We ran HISS on V_O defect in the interface region of a-Al2O3 on a-InGa3Zn2O8 (d = 4.0 Å from interface 1 into a-InGa3Zn2O8, first shell 2 Ga / 1 In) (remark: one site in one model; a metastable level in HSE06; the same calculation in HSE06 missed its lab check) and found that its E(+1/0) − EV, with EV of amorphous InGa3Zn2O8 is 2.69 eV. We ran HISS on oxygen-vacancy–hydrogen complex near the interface of an amorphous HfO2 film on amorphous InGa3Zn2O8 (0.7 Å deep in a-InGa3Zn2O8, measured from interface 1) (remark: one site in one model; a metastable level in HSE06; the passivant doesn't stay bonded at the defect; the same calculation in HSE06 missed its lab check) and found that its E(+2/+1) − EV, with EV of amorphous InGa3Zn2O8 is 2.38 eV.